Q: What does r²SCAN give for a Ta_i center in diamond cubic Si (Fd-3m, cubic) (charge +2, 3 unpaired electrons)?
A: The onsite force constant Φ_ii of the tantalum atom along any direction is 15.7 eV/Å².